Calculated properties

We ran DFT-PBEsol on WNi3Mg2 (space group P4/mmm) and found that its electronic density of states near the Fermi level (within about 0.4 eV) is 0.567 states/eV per atom and its highest Gamma-point phonon wavenumber of the calculated cell is 390.9 cm^-1.
When Ba2BeAs2 (space group Cmc21) is calculated with vdW-DF3-opt1, the electronic density of states near the Fermi level (within about 0.4 eV) is 0.163 states/eV per atom.
We ran DFT-HSE06 on delta-VN and found that its electronic density of states near the Fermi level (within about 0.4 eV) is 0.607 states/eV per atom and its highest Gamma-point phonon wavenumber of the calculated cell is 589.8 cm^-1.
When Hf₂TiCoV₄Ge₄ (space group Amm2) (pressure: 5 GPa) is calculated with DFT-r2SCAN, the electronic density of states near the Fermi level (within about 0.4 eV) is 0.657 states/eV per atom.